According to rev-vdW-DF2, the reaction Ta((CH3)3CN)(N(CH3)2)3* → Ta((CH3)3CN)(N(CH3)2)2* + N(CH3)2* on Al-terminated Al3Ta(110) has a stretched Ta-N bond length in the TS geometry (bond breaking) of 3.28 Å, a magnitude of the imaginary vibrational wavenumber at the saddle point, slab kept rigid of 106 cm⁻¹, a Bader charge on the adsorbate in the transition state (net) of -1.53 e and a ZPE(TS) − ZPE(reactant state) of -0.06 eV.
At the rev-vdW-DF2 level, the splitting of surface-bound Ta(NH)Br3 into surface-bound TaBr3 and NH on the nitrogen-terminated (10-11) face of the epsilon phase of TaN (remark: the saddle has no imaginary mode on a rigid slab; the barrier may be too low, as DFT didn't follow the whole path) shows a stretched Ta-N bond length in the TS geometry (bond breaking) of 3.30 Å, a Bader charge on the adsorbate in the transition state (net) of -1.03 e and a ZPE(TS) − ZPE(reactant state) of -0.01 eV.
According to rev-vdW-DF2, the reaction Ta((CH3)3CN)(N(CH3)2)2* → Ta((CH3)3CN)(N(CH3)2)* + N(CH3)2* on Si-terminated TaSi2(10-12) (remark: the barrier may be too low, as DFT didn't follow the whole path) has a stretched Ta-N bond length in the TS geometry (bond breaking) of 3.00 Å, a magnitude of the imaginary vibrational wavenumber at the saddle point, slab kept rigid of 16 cm⁻¹, a Bader charge on the adsorbate in the transition state (net) of -1.01 e and a ZPE(TS) − ZPE(reactant state) of -0.02 eV.